First-principles data

silver aluminum gallium selenide Ag2AlGaSe4 (No. 82), under biaxial strain of -1.6% in the (001) plane by DFT (PBEsol) -> directional harmonic mean hole mass ⟨1/m_h*⟩⁻¹ 0.223 m0, total energy per atom referenced to zero strain 2.297 meV atom⁻¹, average in-plane stress (tensile positive) -0.939 GPa
tin ditelluride (No. 164) by hybrid DFT (HSE06) -> computed E_g 0.0 eV
intermetallic Rh4PtNi (No. 6) by hybrid DFT (HSE06) (remark: doubtful: it includes the strain energy of another functional's geometry) -> enthalpy of formation -0.1 eV per atom
calcium manganese chloride CaMnCl4 (No. 10) by DFT (PBEsol) -> maximum atom-resolved spin moment 4.337 Bohr magnetons
CuAu-type InGaP2, under biaxial strain of +2.4% in the (001) plane by DFT (PBEsol) -> volume 23 Å³ per atom
intermetallic Ni2InBi3 (No. 38), lattice parameters set to Ag2InBi3 values by DFT (PBEsol) -> D(E) averaged from about 0.2 eV below to about 0.2 eV above E_F 0.823 states/eV per atom
vanadium digermanide (No. 139) by DFT-LDA -> Debye temperature from elastic constants 529.5 K
intermetallic TaWRuNi5 (No. 38) by MACE-MPA-0 (machine-learned potential) -> enthalpy of formation -0.2 eV per atom